When the band of the twist of NH2 bonded to two Ru (one mode per cell) at the reacting site before the step NH2* → NH* + H* (earlier: NH2 is adsorbed alone) on Ru(0001) with no preadsorbed species (1.0 nm² supercell) is calculated with GGA-PBEsol (remark: not checked against measurements), the infrared band strength per cell for out-of-plane polarisation is 0.0 km/mol.
When the band of the Si-Cl stretch of Cl bonded to Si (one mode per cell) at the reacting site after the step O-H* + SiMe3Cl → O-SiMe2Cl* + CH4 on amorphous SiO2 with a surface OH density of 4.1 nm⁻² (1.5 nm² supercell) is calculated with GGA-PBEsol (remark: not checked against measurements; one small patch, and a learned potential made the glass; the product may have lower forms; less sure, as it couples to atoms that were held), the infrared band strength per cell for out-of-plane polarisation is 1.1 km/mol.
When the band of the Si-Cl stretch of Cl bonded to Si (one mode per cell) at the reacting site after the step Si-H* + HfCl4 → Si-Cl* + HfHCl3 on Si(100)-(2×1), with one H on each dimer atom (1.2 nm² cell) is calculated with GGA-PBEsol (remark: not checked against measurements; the product may have lower forms; rough, from few k-points), the integrated IR absorption intensity per cell, summed over both in-plane polarisations is 16 km/mol.
We ran GGA-PBEsol on the band of the antisymmetric C-H stretch of CH3 bonded to Al (4 modes per cell) at the reacting site after the step O-SiMe3* + AlMe3 → O-AlMe2* + SiMe4 (earlier: SiMe3(NMe2) binds at O-H and loses NMe2 as HNMe2) on hydroxylated (0001) surface of α-Al2O3 at a bridging OH coverage of 15.3 nm⁻² (1.4 nm² supercell) (remark: not checked against measurements; the product may have lower forms) and found that its infrared band strength per cell for out-of-plane polarisation is 20 km/mol.
We ran GGA-PBEsol on the band of the symmetric N-H stretch of weakly hydrogen-bonded NH2 bonded to Hf and Si (one mode per cell) at the reacting site before the step N-H* + N-HfCl3* → (N)2HfCl2* + HCl (earlier: HfCl4 binds at N-H and loses Cl as HCl) on (0001)-oriented β-Si3N4 with 6.0 NH2 and 6.0 NH surface species per nm² (1.5 nm² supercell) (remark: not checked against measurements; rough, from few k-points) and found that its integrated IR absorption intensity per cell, summed over both in-plane polarisations is 200 km/mol.
We ran GGA-PBEsol on the band of the skeletal bend at Si bonded to three C and O (mixed with the rock of CH3 bonded to Si; one mode per cell) at the reacting site after the step O-H* + SiMe3(NMe2) → O-SiMe3* + HNMe2 on hydroxylated monoclinic HfO2(001), with 7.6 bridging OH per nm² (1.1 nm² cell) (remark: not checked against measurements; the product may have lower forms; less sure, as it couples to atoms that were held) and found that its infrared band strength per cell for out-of-plane polarisation is 1.1 km/mol.
We ran r2SCAN+rVV10 on the band of the Si-O stretch of O bonded to Ga and Si (one mode per cell) at the reacting site after the step O-SiH2(NHtBu)* + H2O → O-SiH2(OH)* + tBuNH2 (earlier: SiH2(NHtBu)2 binds at O-H and loses NHtBu as tBuNH2) on amorphous InGaZnO4 with a surface OH density of 6.9 nm⁻² (1.2 nm² supercell) (remark: not checked against measurements; one small patch, and a learned potential made the glass; the product may have lower forms) and found that its infrared band strength per cell for out-of-plane polarisation is 0.6 km/mol.
When the band of the in-plane vibration of H bonded to three Mo (mixed with the up-and-down vibration of H bonded to three Mo; the lower in wavenumber of 2 such; one mode per cell) at the reacting site after the step AlHMe2 → AlMe2* + H* on Mo(110) with no preadsorbed species (1.1 nm² supercell) is calculated with r2SCAN+rVV10 (remark: not checked against measurements; the product may have lower forms), the infrared band strength per cell for out-of-plane polarisation is 2.4 km/mol.